CGaGeV, isolated sheet
functional: MS2
DOS within ~0.4 eV of E_F: 0.547 states/eV per atom

Hf2MgSb8Sr3Zr2 in C2/m
functional: DFT-HSE06
remark: doubtful
DOS within ~0.4 eV of E_F: 0.155 states/eV per atom

Sc3ZrO in Cm
functional: optPBE-vdW
DOS within ~0.4 eV of E_F: 1.114 states/eV per atom

MnPt3Si4Y2 in P-4m2, Mn-site Mg, 1 in 4
functional: DFT-HSE06
DOS within ~0.4 eV of E_F: 0.284 states/eV per atom
spin polarization near E_F: 1.87 %
total magnetic moment per cell: 11.73 μ_B
maximum spin magnetic moment on a single atom: 4.070 μ_B

PSSb2Sc4 in P2/m
functional: r2SCAN+SOC
DOS within ~0.4 eV of E_F: 0.340 states/eV per atom

In4Sn5 in I4/mmm, neutral Sn vacancy (next to 8 In and 4 Sn), 27-atom cell
functional: HISS
DOS within ~0.4 eV of E_F: 0.416 states/eV per atom

AsGe5La8 in I-4, neutral La vacancy (site 2 of 2), 28-atom cell
functional: r2SCAN+SOC
DOS within ~0.4 eV of E_F: 0.502 states/eV per atom

Au2PbSn3Sr3 in Cm
functional: DFT-r2SCAN
remark: doubtful: this method may have relaxed the cell to another structure than the given one
DOS within ~0.4 eV of E_F: 0.427 states/eV per atom
shear modulus (VRH average): 19.09 GPa
Young's modulus (Voigt–Reuss–Hill average): 50.16 GPa
highest Γ-point phonon frequency of the simulation cell: 159.5 cm^-1
alloy formation enthalpy from the C2/m parent compounds Sr3Au2Sn4 and Sr3Au2Pb4: 0.063 meV/atom

MgTiZn2 in P4/mmm, Zn-site Hg, 1 in 16
functional: optB88-vdW
DOS within ~0.4 eV of E_F: 0.601 states/eV per atom

Nb5Se4 in I4/m, Nb-site Li (7-fold site), 1 in 15
functional: r2SCAN+D3(BJ)-ATM
DOS within ~0.4 eV of E_F: 0.431 states/eV per atom

GaIr2Mn3Pt10 in Pmm2, close pair
functional: DFT (LDA)
DOS within ~0.4 eV of E_F: 0.823 states/eV per atom
spin polarization near E_F: 33.23 %
total magnetic moment per cell: 11.52 μ_B
maximum spin magnetic moment on a single atom: 3.615 μ_B

Ir3Rh5Sn4 in Pm
functional: DFT-r2SCAN
DOS within ~0.4 eV of E_F: 0.622 states/eV per atom
alloy formation enthalpy from the Pnma parent compounds Rh2Sn and Ir2Sn: 0.199 meV/atom

TaZn in P4/nmm
functional: optB88-vdW
DOS within ~0.4 eV of E_F: 0.812 states/eV per atom

CuPt14Ta in P4/mmm
functional: DFT-r2SCAN
DOS within ~0.4 eV of E_F: 1.005 states/eV per atom

Ga5IrSc3 in P31m, neutral Ga vacancy (12-fold site), 27-atom cell
functional: DFT-HSE06
DOS within ~0.4 eV of E_F: 0.320 states/eV per atom

C6HfTa5 in P-3m1, neutral Hf vacancy, 48-atom cell
functional: DFT-PBEsol
DOS within ~0.4 eV of E_F: 0.290 states/eV per atom